First-principles data

We ran DFT-PBEsol on the band of the rock of CH3 bonded to Si (mixed with the wag of SiH2 bonded to C and Si; the higher in wavenumber of 2 such; 2 modes per cell) at the reacting site before the step SiH2CH3* → SiH* + CH4(g) (at two bonded surface atoms (Si-SiH2CH3 and Si-H)) on otherwise H-passivated (110) surface of Si (1.3 nm² surface cell) (remark: not checked against measurements; rough, from few k-points) and found that its in-plane IR intensity per cell (x + y) is 130 km/mol.
We ran DFT-PBEsol on the band of the bend of OH bonded to Si (mixed with the Si-O stretch of OH bonded to Si; umbrella of SiH3 bonded to O; the 2nd highest in wavenumber of 3 such; one mode per cell) at the reacting site after the step O-H* + SiH3(NiPr2) → O-SiH3* + HNiPr2 on a-SiO₂ terminated by OH at an areal density of 4.1 nm⁻² (1.5 nm² surface cell) (remark: not checked against measurements; one small patch, and a learned potential made the glass; the product may have lower forms; rough, from few k-points) and found that its in-plane IR intensity per cell (x + y) is 75 km/mol.